Computed values

At the DFT-r2SCAN level, In2O (Pn-3m, #224) shows a cell volume per atom of 21.3 Å³ per atom.